First-principles data

CrTiVO6 [Pc, monoclinic], double counting: following, bands: r2scan, kelvin: 600, wavelength: 633
functional: r²SCAN+DMFT at 600 K with no U on the anions
gap of the paramagnet in DMFT's optics: 1.5 eV
reflectance at 633 nm by DMFT: 27 %
absorption coefficient at 633 nm by DMFT: 11.6 per μm
photon energy at which an insulator's absorption reaches 5 per μm by DMFT: 1.7 eV
solar absorptance of an insulator's 200 nm film by DMFT: 49 %

NiTeO3 [R-3, rhombohedral], double counting: following, bands: r2scan, kelvin: 600, wavelength: 633
functional: r²SCAN+DMFT at 600 K with no U on the anions
gap of the paramagnet in DMFT's optics: 3.0 eV
reflectance at 633 nm by DMFT: 13 %
absorption coefficient at 633 nm by DMFT: 0.0 per μm
photon energy at which an insulator's absorption reaches 5 per μm by DMFT: 3.1 eV
solar absorptance of an insulator's 200 nm film by DMFT: 5 %

CrTiO3 [Cc, monoclinic], double counting: following, bands: r2scan, kelvin: 600, wavelength: 633
functional: r²SCAN+DMFT at 600 K with no U on the anions
remark: as a metal, which may be false
gap of the paramagnet in DMFT's optics: 0.0 eV
reflectance at 633 nm by DMFT: 18 %
absorption coefficient at 633 nm by DMFT: 18.3 per μm
weight of the conductivity under 0.5 eV by DMFT, as a share of the bands': 49 %
solar absorptance of a metal's flat surface by DMFT: 75 %
daylight transmittance of a metal's 10 nm film by DMFT: 72 %

Bi2NiTiO6 [R3, rhombohedral], double counting: following, bands: r2scan, kelvin: 600, wavelength: 633
functional: r²SCAN+DMFT at 600 K with no U on the anions
gap of the paramagnet in DMFT's optics: 2.6 eV
reflectance at 633 nm by DMFT: 22 %
absorption coefficient at 633 nm by DMFT: 0.0 per μm
photon energy at which an insulator's absorption reaches 5 per μm by DMFT: 3.1 eV
solar absorptance of an insulator's 200 nm film by DMFT: 7 %

NiVO3 [P-1], double counting: following, bands: r2scan, kelvin: 600, wavelength: 633
functional: r²SCAN+DMFT at 600 K with no U on the anions
remark: as a metal, which may be false
gap of the paramagnet in DMFT's optics: 0.0 eV
reflectance at 633 nm by DMFT: 21 %
absorption coefficient at 633 nm by DMFT: 8.1 per μm
weight of the conductivity under 0.5 eV by DMFT, as a share of the bands': 21 %
daylight transmittance of a metal's 10 nm film by DMFT: 65 %

Nb2VO4 [Pnnm, orthorhombic], double counting: following, bands: r2scan, kelvin: 600, wavelength: 633
functional: r²SCAN+DMFT at 600 K with no U on the anions
gap of the paramagnet in DMFT's optics: 1.4 eV
reflectance at 633 nm by DMFT: 33 %
absorption coefficient at 633 nm by DMFT: 13.9 per μm
photon energy at which an insulator's absorption reaches 5 per μm by DMFT: 1.5 eV
solar absorptance of an insulator's 200 nm film by DMFT: 60 %

Bi3Fe5O12 [R3c], double counting: following, bands: pbesol, kelvin: 600, wavelength: 633
functional: PBEsol+DMFT at 600 K with no U on the anions
gap of the paramagnet in DMFT's optics: 2.3 eV
reflectance at 633 nm by DMFT: 19 %
absorption coefficient at 633 nm by DMFT: 0.0 per μm
photon energy at which an insulator's absorption reaches 5 per μm by DMFT: 2.9 eV
solar absorptance of an insulator's 200 nm film by DMFT: 12 %

Fe2WO5 [Cc, monoclinic], double counting: following, bands: pbesol, kelvin: 600, wavelength: 633
functional: PBEsol+DMFT at 600 K with no U on the anions
gap of the paramagnet in DMFT's optics: 1.2 eV
reflectance at 633 nm by DMFT: 20 %
absorption coefficient at 633 nm by DMFT: 4.3 per μm
photon energy at which an insulator's absorption reaches 5 per μm by DMFT: 2.0 eV
solar absorptance of an insulator's 200 nm film by DMFT: 50 %

Y2GaRuO6 [P21/c], double counting: following, bands: r2scan, kelvin: 600, wavelength: 633
functional: r²SCAN+DMFT at 600 K with no U on the anions
remark: as a metal, which may be false
gap of the paramagnet in DMFT's optics: 0.0 eV
reflectance at 633 nm by DMFT: 17 %
absorption coefficient at 633 nm by DMFT: 0.7 per μm
weight of the conductivity under 0.5 eV by DMFT, as a share of the bands': 5 %
solar absorptance of a metal's flat surface by DMFT: 83 %
daylight transmittance of a metal's 10 nm film by DMFT: 90 %

MgMo2O4 [Fd-3m, cubic], double counting: following, bands: r2scan, kelvin: 600, wavelength: 633
functional: r²SCAN+DMFT at 600 K with no U on the anions
remark: as a metal, which may be false
gap of the paramagnet in DMFT's optics: 0.0 eV
reflectance at 633 nm by DMFT: 30 %
absorption coefficient at 633 nm by DMFT: 23.2 per μm
weight of the conductivity under 0.5 eV by DMFT, as a share of the bands': 74 %
solar absorptance of a metal's flat surface by DMFT: 56 %
daylight transmittance of a metal's 10 nm film by DMFT: 84 %

CaLaTiMoO6 [P21, monoclinic], double counting: following, bands: r2scan, kelvin: 600, wavelength: 633
functional: r²SCAN+DMFT at 600 K with no U on the anions
gap of the paramagnet in DMFT's optics: 1.3 eV
reflectance at 633 nm by DMFT: 17 %
absorption coefficient at 633 nm by DMFT: 8.3 per μm
photon energy at which an insulator's absorption reaches 5 per μm by DMFT: 1.7 eV
solar absorptance of a 200 nm film by DMFT: 43 %

orthorhombic LaTiO3, double counting: following, bands: r2scan, kelvin: 600, wavelength: 633
functional: r²SCAN+DMFT at 600 K with no U on the anions
remark: as a metal, which may be false
gap of the paramagnet in DMFT's optics: 0.0 eV
reflectance at 633 nm by DMFT: 12 %
measured: LaTiO3 (orthorhombic perovskite, Pnma): band gap 0.2 eV (Mott gap)